When interstitial Mo in α-Al2O3 [R-3c] (net spin 1 μB at charge +5 and 2 μB at charge +4) is calculated with DD-r²SCAN (remark: the same atoms are lower as another defect; an unsure charge correction), the trap level Et − Ev (+4/+5) is 1.26 eV and the trap depth Ec − Et (+4/+5) is 8.89 eV.